Calculated properties

[HSEsol] La-Ir-Zn compound LaIrZn (space group P-6m2), uniaxial strain ε = +2.4% along [1-100]: volume = 21.3 Å³/atom
[RPA@r2SCAN] Mg-Y-Ag-Cu compound MgYAgCu (space group F-43m): energy of formation = -0.23 eV/atom